Relaxed structures from a DFT study of Cu on Zn's site at the S core of the 30° Shockley partial in ZnS (F-43m)

They can include metastable forms and reference structures, such as a clean host or a free molecule. Learned potentials proposed many of the starting structures, and made any amorphous part.

The defect in the dipole's cell (CuS288Zn287, charge +2, net moment 1 μB), relaxed in r2SCAN:
576
Lattice="20.4859 -18.6917 0.9476 19.2474 18.6917 -1.1336 0 0 15.2456" pbc="T T T"
Zn 12.67 9.682 -0.46
Zn 25.898 9.767 -0.529
S 12.693 12.036 -0.46
S 25.894 12.085 -0.493
S 21.55 5.834 -0.361
Zn 17.115 6.587 -0.361
Zn 23.729 6.639 -0.422
S 17.101 8.925 -0.397
S 23.712 8.961 -0.443
Zn 19.302 9.712 -0.394
S 19.318 12.047 -0.377
Zn 14.911 12.799 -0.387
Zn 21.518 12.844 -0.407
Zn 21.609 3.507 -0.274
S 21.566 15.178 -0.344
Zn 17.18 15.936 -0.299
S 17.406 -0.395 -0.05
S 24.025 -0.399 -0.068
Zn 19.589 0.387 -0.079
Zn 26.155 0.445 -0.102
Zn 12.993 0.369 -0.017
S 22.011 -3.501 0.105
Zn 17.557 -2.723 0.112
Zn 24.205 -2.737 0.121
S 15.368 -3.497 0.2
S 28.754 -3.443 0.221
Zn 15.439 -5.824 0.269
Zn 28.741 -5.828 0.308
S 13.245 -6.601 0.397
Zn 11.016 -2.709 0.387
Zn 8.84 -5.824 0.537
Zn 30.993 -2.775 0.541
S 8.827 -3.507 0.586
S 35.444 -3.546 0.628
Zn 4.521 -2.708 0.731
Zn 9.09 0.402 0.732
S 4.633 -0.372 0.849
S 31.182 -0.397 0.81
S 37.779 -0.415 0.765
Zn 35.61 0.383 0.807
Zn 2.449 0.411 0.912
S 35.75 2.711 0.986
Zn 4.829 3.528 1.076
Zn 31.47 3.611 1.115
S 9.32 2.709 1.167
S 31.445 5.909 1.184
Zn 7.114 6.612 1.221
Zn 29.258 0.634 1.317
S 29.255 2.88 1.348
Zn 11.571 3.411 1.437
S 11.561 5.775 1.408
Zn 27.018 6.696 1.356
S 27.011 9.004 1.367
Zn 24.808 12.871 1.426
S 24.85 5.863 1.48
Zn 13.771 6.557 1.495
Zn 20.429 6.609 1.542
S 13.778 8.908 1.454
S 20.411 8.94 1.511
Zn 15.987 9.686 1.505
Zn 22.604 9.739 1.469
S 16.011 12.031 1.518
S 22.614 12.068 1.492
Zn 18.22 12.817 1.533
S 16.109 2.707 1.614
S 22.73 2.719 1.64
Zn 18.301 3.488 1.64
Zn 24.882 3.547 1.558
S 18.237 5.82 1.552
S 18.273 15.157 1.597
Zn 20.483 15.96 1.573
S 20.721 -0.4 1.834
S 27.328 -0.381 1.83
Zn 16.28 0.381 1.849
Zn 22.889 0.396 1.817
S 14.1 -0.396 1.925
S 23.094 -15.946 2.018
S 18.679 -3.504 2.02
S 25.362 -3.486 2.042
Zn 20.869 -2.731 1.994
Zn 18.71 -15.176 2.062
S 18.767 -12.845 2.133
S 25.377 -12.825 2.108
Zn 20.972 -12.054 2.103
S 20.992 -9.719 2.126
Zn 23.196 -8.943 2.127
S 23.192 -6.601 2.096
Zn 18.748 -5.835 2.102
Zn 25.395 -5.84 2.129
Zn 14.247 -2.717 2.106
Zn 27.57 -2.749 2.089
Zn 14.408 -12.023 2.219
S 27.624 -9.727 2.181
Zn 16.586 -8.934 2.177
S 16.552 -6.609 2.166
S 29.853 -6.609 2.231
S 14.385 -9.707 2.264
Zn 29.839 -8.977 2.279
Zn 12.132 -5.807 2.311
S 12.068 -3.487 2.319
Zn 9.964 -8.915 2.39
S 9.941 -6.6 2.432
Zn 32.077 -5.882 2.389
S 32.115 -3.52 2.45
Zn 34.355 -2.771 2.536
Zn 7.801 -2.702 2.533
S 5.597 -3.494 2.627
S 7.943 -0.369 2.632
S 34.487 -0.423 2.7
Zn 32.357 0.431 2.738
Zn 38.9 0.39 2.673
S 1.349 -0.392 2.811
Zn 5.763 0.42 2.751
Zn 34.699 3.526 2.9
S 32.484 2.741 3.002
S 5.936 2.751 2.981
Zn 8.172 3.503 3.045
S 8.216 5.845 3.14
Zn 30.347 6.689 3.103
S 28.14 5.934 3.249
Zn 28.117 3.646 3.266
Zn 10.446 6.564 3.297
S 10.457 8.925 3.253
Zn 25.896 9.765 3.283
S 25.894 12.082 3.323
S 12.736 2.663 3.392
S 14.901 5.795 3.414
Zn 17.104 6.579 3.45
Zn 23.728 6.638 3.389
S 17.097 8.918 3.414
S 23.71 8.96 3.369
Zn 12.671 9.684 3.352
Zn 19.298 9.708 3.417
S 12.694 12.038 3.352
S 19.316 12.044 3.435
Zn 14.913 12.8 3.423
Zn 21.516 12.843 3.405
S 26.006 2.75 3.467
Zn 14.942 3.453 3.492
Zn 21.609 3.507 3.537
S 21.548 5.833 3.45
S 21.566 15.177 3.47
Zn 17.183 15.936 3.507
S 19.432 2.711 3.558
S 24.025 -0.401 3.735
Zn 19.604 0.385 3.726
Zn 26.154 0.444 3.705
S 17.429 -0.403 3.751
Zn 12.939 0.346 3.815
Zn 22.002 -15.169 3.93
S 22.01 -3.503 3.906
Zn 17.556 -2.731 3.918
Zn 24.204 -2.739 3.928
S 19.791 -15.967 3.958
S 22.067 -12.833 4.003
Zn 17.684 -12.056 4.044
Zn 24.279 -12.052 4.015
S 24.307 -9.709 4.035
Zn 19.887 -8.946 4.031
S 19.867 -6.612 4.004
S 26.528 -6.59 4.046
Zn 22.065 -5.841 3.994
S 15.371 -3.511 4.005
S 28.754 -3.443 4.033
S 15.479 -12.844 4.108
S 17.686 -9.728 4.072
Zn 26.519 -8.947 4.082
Zn 15.44 -5.835 4.074
Zn 28.74 -5.828 4.12
Zn 13.279 -8.927 4.176
S 13.244 -6.608 4.198
S 11.075 -9.694 4.28
Zn 11.019 -2.708 4.285
Zn 8.845 -5.84 4.359
S 8.84 -3.526 4.431
S 35.447 -3.545 4.438
Zn 30.993 -2.775 4.353
Zn 4.519 -2.709 4.547
S 31.181 -0.397 4.621
S 37.785 -0.413 4.567
Zn 9.025 0.414 4.585
Zn 35.614 0.383 4.614
S 4.65 -0.372 4.656
Zn 2.461 0.408 4.719
S 11.069 -0.498 4.771
S 35.751 2.713 4.795
Zn 4.828 3.523 4.89
Zn 31.468 3.606 4.924
S 9.271 2.727 4.971
S 31.443 5.903 4.992
Zn 7.11 6.618 5.044
Zn 29.255 0.631 5.127
S 29.253 2.876 5.158
Zn 11.53 3.38 5.232
S 11.553 5.752 5.223
Zn 27.017 6.689 5.166
S 27.009 8.996 5.178
Zn 24.801 12.862 5.238
S 24.85 5.86 5.29
Zn 13.761 6.544 5.304
S 13.773 8.897 5.266
S 20.406 8.936 5.323
Zn 15.981 9.679 5.316
Zn 22.599 9.734 5.28
S 16.007 12.024 5.329
S 22.607 12.063 5.306
Zn 18.214 12.813 5.343
S 16.104 2.694 5.421
S 22.734 2.718 5.449
Zn 18.296 3.485 5.449
Zn 24.885 3.545 5.368
S 18.231 5.816 5.363
Zn 20.425 6.605 5.353
S 18.265 15.153 5.407
Zn 20.472 15.959 5.381
S 20.739 -0.402 5.637
S 27.325 -0.382 5.64
Zn 22.903 0.396 5.624
Zn 16.35 0.37 5.666
S 23.094 -15.949 5.832
S 18.694 -3.512 5.819
Zn 20.88 -2.733 5.799
S 14.2 -0.431 5.756
Zn 18.713 -15.176 5.87
S 18.766 -12.845 5.942
S 25.377 -12.83 5.922
Zn 20.973 -12.056 5.912
S 20.99 -9.719 5.936
Zn 23.195 -8.944 5.938
S 23.189 -6.601 5.906
Zn 18.754 -5.843 5.907
Zn 25.394 -5.843 5.941
S 25.36 -3.488 5.852
Zn 27.568 -2.751 5.9
Zn 14.29 -2.744 5.934
Zn 14.409 -12.041 6.022
S 27.621 -9.723 5.999
Zn 16.59 -8.949 5.982
S 16.561 -6.625 5.965
S 29.852 -6.608 6.044
S 14.39 -9.728 6.059
Zn 29.838 -8.975 6.092
Zn 12.157 -5.872 6.139
Zn 9.966 -8.94 6.202
S 9.952 -6.627 6.247
Zn 32.077 -5.882 6.2
S 12.121 -3.56 6.186
S 32.114 -3.52 6.261
Zn 34.355 -2.771 6.345
S 5.587 -3.501 6.447
Zn 7.787 -2.713 6.351
S 7.895 -0.379 6.523
S 34.488 -0.423 6.507
Zn 32.357 0.429 6.548
Zn 38.893 0.391 6.479
S 1.342 -0.394 6.612
Zn 5.717 0.415 6.592
Zn 34.698 3.523 6.71
S 5.921 2.745 6.805
S 32.482 2.739 6.813
Zn 8.156 3.496 6.872
Zn 30.345 6.673 6.915
S 8.211 5.835 6.962
Zn 28.117 3.639 7.078
S 28.138 5.927 7.061
Zn 10.441 6.557 7.106
S 10.454 8.918 7.064
Zn 25.893 9.751 7.093
S 25.887 12.068 7.133
S 12.711 2.609 7.213
S 14.889 5.775 7.224
Zn 23.728 6.634 7.199
S 17.089 8.908 7.225
S 23.706 8.955 7.18
Zn 12.668 9.679 7.162
Zn 19.29 9.7 7.229
S 12.691 12.034 7.163
S 19.306 12.037 7.246
Zn 14.909 12.797 7.234
Zn 21.505 12.835 7.217
S 26.006 2.747 7.279
Zn 14.935 3.433 7.298
Zn 21.616 3.508 7.346
S 21.548 5.833 7.26
Zn 17.095 6.568 7.261
S 21.544 15.169 7.281
Zn 17.177 15.935 7.318
S 19.441 2.712 7.364
S 24.026 -0.401 7.55
Zn 19.653 0.39 7.539
Zn 26.155 0.442 7.519
S 17.493 -0.414 7.562
Zn 21.999 -15.168 7.742
S 22.01 -3.501 7.719
Zn 17.602 -2.741 7.729
Zn 24.205 -2.739 7.739
Zn 13.117 0.354 7.652
S 19.788 -15.966 7.77
S 22.065 -12.832 7.815
Zn 24.277 -12.055 7.829
S 24.304 -9.711 7.848
Zn 19.884 -8.946 7.842
S 19.865 -6.612 7.817
Zn 22.064 -5.84 7.805
S 15.431 -3.55 7.809
S 28.752 -3.444 7.844
S 15.477 -12.847 7.92
Zn 17.682 -12.057 7.854
S 17.683 -9.729 7.885
Zn 26.517 -8.951 7.901
S 26.526 -6.592 7.86
Zn 15.467 -5.873 7.885
Zn 28.738 -5.829 7.932
Zn 13.294 -8.989 7.983
S 13.283 -6.679 8.002
S 11.077 -9.712 8.094
Zn 11.039 -2.91 8.132
Zn 8.843 -5.884 8.166
S 8.83 -3.561 8.243
S 35.442 -3.548 8.249
Zn 30.992 -2.776 8.164
Zn 4.493 -2.718 8.359
S 31.183 -0.399 8.433
S 37.778 -0.414 8.373
Zn 35.608 0.383 8.424
S 4.598 -0.382 8.479
Zn 2.42 0.411 8.534
Zn 8.839 0.404 8.492
S 35.747 2.713 8.607
Zn 4.821 3.522 8.715
Zn 31.469 3.602 8.737
S 10.972 -0.574 8.83
S 9.276 2.686 8.795
S 31.444 5.898 8.807
Zn 29.256 0.628 8.941
Zn 7.112 6.598 8.873
S 29.253 2.874 8.972
S 11.549 5.743 9.03
Zn 27.017 6.683 8.979
S 27.006 8.99 8.99
Zn 11.549 3.38 9.07
S 24.848 5.858 9.102
Zn 13.76 6.541 9.116
S 13.769 8.893 9.075
S 20.403 8.933 9.134
Zn 15.978 9.677 9.127
Zn 22.595 9.724 9.091
S 16.002 12.022 9.14
S 22.595 12.051 9.116
Zn 24.787 12.836 9.05
S 16.118 2.697 9.225
Zn 24.886 3.544 9.181
S 18.233 5.818 9.173
Zn 20.427 6.604 9.163
Zn 18.209 12.811 9.156
S 18.255 15.151 9.219
Zn 20.461 15.957 9.196
S 22.735 2.719 9.261
Zn 18.311 3.489 9.254
Zn 22.91 0.397 9.444
S 14.28 -0.462 9.509
S 20.746 -0.399 9.467
S 27.325 -0.383 9.454
Zn 16.422 0.387 9.453
S 23.085 -15.949 9.648
S 18.706 -3.512 9.647
Zn 20.891 -2.731 9.618
Zn 18.707 -15.174 9.68
S 25.373 -12.832 9.738
Zn 20.968 -12.053 9.722
S 20.986 -9.717 9.748
Zn 23.191 -8.942 9.749
S 23.186 -6.599 9.718
Zn 18.76 -5.844 9.726
S 25.358 -3.486 9.666
Zn 14.358 -2.791 9.72
Zn 27.568 -2.751 9.713
S 18.762 -12.843 9.755
Zn 14.412 -12.051 9.841
S 27.622 -9.738 9.816
Zn 16.592 -8.954 9.802
S 16.569 -6.629 9.794
Zn 25.391 -5.84 9.753
S 14.393 -9.739 9.888
Zn 29.835 -8.981 9.905
S 29.85 -6.614 9.855
Zn 12.182 -5.988 9.93
S 12.217 -3.681 9.937
Zn 9.964 -8.956 10.016
Zn 32.075 -5.885 10.012
S 9.954 -6.642 10.061
S 32.113 -3.523 10.072
Zn 7.736 -2.782 10.159
Zn 34.354 -2.772 10.158
S 5.545 -3.532 10.255
S 34.488 -0.424 10.32
Zn 38.872 0.393 10.291
S 7.756 -0.464 10.364
S 1.314 -0.395 10.427
Zn 5.625 0.417 10.428
Zn 32.358 0.428 10.362
Zn 34.698 3.523 10.526
S 5.925 2.735 10.623
S 32.483 2.739 10.628
Zn 8.186 3.437 10.734
Zn 30.346 6.675 10.729
S 8.219 5.791 10.785
Zn 28.117 3.64 10.891
S 28.139 5.928 10.874
Zn 10.442 6.546 10.923
S 10.453 8.908 10.874
Zn 25.898 9.76 10.907
S 25.899 12.078 10.942
S 11.008 -0.534 10.964
S 12.772 2.663 11.014
S 14.905 5.802 11.033
Zn 23.73 6.637 11.012
S 17.094 8.918 11.037
S 23.711 8.959 10.991
Zn 12.666 9.676 10.974
Zn 19.295 9.705 11.042
S 12.69 12.031 10.974
Zn 14.908 12.796 11.046
Zn 21.504 12.834 11.03
S 26.006 2.748 11.093
Zn 14.978 3.47 11.111
S 21.55 5.835 11.072
Zn 17.11 6.582 11.073
S 19.306 12.04 11.058
S 21.536 15.167 11.093
Zn 17.176 15.935 11.133
S 19.439 2.715 11.177
Zn 21.616 3.509 11.158
Zn 26.156 0.443 11.334
S 17.467 -0.404 11.392
S 24.027 -0.399 11.369
Zn 13.167 0.384 11.352
Zn 19.636 0.392 11.361
S 22.012 -3.5 11.539
Zn 17.602 -2.733 11.549
S 19.778 -15.965 11.581
Zn 21.988 -15.163 11.554
S 22.059 -12.829 11.625
Zn 24.27 -12.05 11.639
S 19.866 -6.611 11.638
Zn 22.064 -5.839 11.62
S 15.428 -3.533 11.644
Zn 24.206 -2.738 11.555
S 15.477 -12.847 11.741
Zn 17.682 -12.056 11.671
S 17.683 -9.728 11.706
S 24.302 -9.707 11.657
Zn 19.884 -8.945 11.658
Zn 26.515 -8.947 11.708
S 26.526 -6.59 11.669
Zn 15.465 -5.859 11.705
Zn 28.738 -5.829 11.743
S 28.752 -3.444 11.656
Zn 13.295 -8.984 11.812
S 13.285 -6.674 11.84
Zn 11.051 -2.861 11.76
S 11.078 -9.71 11.911
Zn 8.853 -5.859 11.982
S 8.854 -3.533 12.034
Zn 30.992 -2.776 11.976
S 35.441 -3.548 12.062
Cu 8.956 0.399 12.089
Zn 4.482 -2.72 12.179
S 31.183 -0.398 12.245
S 37.778 -0.414 12.194
Zn 35.608 0.382 12.239
S 4.54 -0.386 12.301
Zn 2.381 0.418 12.35
S 35.747 2.712 12.422
Zn 4.814 3.529 12.522
S 9.367 2.601 12.624
Zn 31.47 3.607 12.551
S 31.445 5.903 12.622
Zn 7.109 6.607 12.672
Zn 29.258 0.632 12.754
S 29.254 2.877 12.785
S 11.562 5.748 12.841
Zn 27.018 6.692 12.791
S 27.012 8.999 12.802
Zn 11.593 3.379 12.896
S 24.851 5.862 12.915
Zn 13.768 6.55 12.93
S 13.774 8.901 12.887
S 20.412 8.94 12.945
Zn 15.982 9.682 12.94
Zn 22.604 9.738 12.903
S 22.613 12.067 12.925
Zn 24.807 12.871 12.858
S 16.116 2.707 13.041
Zn 24.884 3.546 12.993
S 18.239 5.821 12.985
Zn 20.432 6.609 12.976
S 16.006 12.027 12.952
Zn 18.213 12.814 12.969
S 18.261 15.154 13.033
Zn 20.467 15.959 13.013
S 22.732 2.72 13.074
Zn 18.309 3.49 13.07
S 14.137 -0.407 13.305
S 20.731 -0.398 13.285
S 27.328 -0.381 13.268
Zn 16.315 0.382 13.261
Zn 22.898 0.398 13.259
Zn 20.882 -2.73 13.436
S 23.077 -15.943 13.456
Zn 18.706 -15.174 13.496
S 25.37 -12.826 13.543
Zn 20.969 -12.053 13.537
S 23.189 -6.599 13.531
Zn 18.755 -5.837 13.543
S 18.695 -3.505 13.47
S 25.361 -3.485 13.479
Zn 14.281 -2.736 13.517
Zn 27.569 -2.75 13.525
S 18.763 -12.844 13.569
S 20.988 -9.717 13.561
S 27.622 -9.733 13.619
Zn 16.59 -8.941 13.619
Zn 23.193 -8.941 13.561
S 16.561 -6.616 13.617
Zn 25.393 -5.839 13.564
Zn 14.411 -12.038 13.661
S 14.392 -9.725 13.716
Zn 29.837 -8.98 13.713
S 29.851 -6.612 13.665
Zn 12.158 -5.86 13.723
S 12.119 -3.547 13.688
Zn 9.968 -8.931 13.827
Zn 32.076 -5.884 13.823
S 9.955 -6.617 13.873
S 32.114 -3.522 13.884
Zn 7.785 -2.654 13.944
Zn 34.354 -2.772 13.971
S 7.85 -0.321 13.974
S 5.594 -3.494 14.052
S 34.488 -0.424 14.135
Zn 38.878 0.392 14.113
Zn 5.69 0.428 14.175
Zn 32.358 0.43 14.174
S 1.321 -0.394 14.259
Zn 34.698 3.526 14.338
S 32.484 2.741 14.439
S 5.935 2.755 14.416
Zn 8.2 3.456 14.481
Zn 30.348 6.691 14.54
S 8.223 5.81 14.571
Zn 28.117 3.647 14.702
S 28.141 5.936 14.685
Zn 10.447 6.557 14.726
S 10.456 8.918 14.684
S 12.777 2.683 14.84
S 14.912 5.81 14.847
S 26.006 2.751 14.904
Zn 14.972 3.473 14.93
S 19.432 2.713 14.992
S 10.941 -0.526 15.066
S 19.782 -15.966 15.394
Zn 21.991 -15.165 15.369
S 22.063 -12.83 15.438
S 19.868 -6.611 15.448
Zn 22.065 -5.839 15.432
Zn 17.684 -12.054 15.483
Zn 24.273 -12.05 15.451
S 17.686 -9.726 15.517
S 24.305 -9.707 15.468
Zn 19.887 -8.944 15.47
Zn 26.517 -8.945 15.516
S 26.528 -6.589 15.479
S 15.479 -12.844 15.554
Zn 13.28 -8.921 15.619
S 11.077 -9.692 15.721
